Simulation summary

an N vacancy near the interface of Si2N2O on Si(001), 1.4 Å into the amorphous Si2N2O from interface 1, at a site bonded to 3 Si by HISS (remark: one site in one model; includes a wider rearrangement of the stack; the same calculation in HSE06 missed its lab check) -> spacing of the (q/q−1) and (q+1/q) charge transition levels, U_eff = ε(q/q−1) − ε(q+1/q), at q = 0 -0.74 eV
interstitial H near the interface of monoclinic HfO2(001) on amorphous SiO2, 0.2 Å into the amorphous SiO2 from interface 2, bonded to 1 O at charge +2, bonded to 1 Hf + 1 Si at charge -1 by HSE06 hybrid DFT (remark: one site in one model; includes a wider rearrangement of the stack; its rebonding leaves an atom further out short of a bond; the H stays a proton, with its electrons on the stack's own atoms; this method missed its lab check) -> spacing of the (q/q−1) and (q+1/q) charge transition levels, U_eff = ε(q/q−1) − ε(q+1/q), at q = +1 5.04 eV, spacing of the (q/q−1) and (q+1/q) charge transition levels, U_eff = ε(q/q−1) − ε(q+1/q), at q = 0 -1.03 eV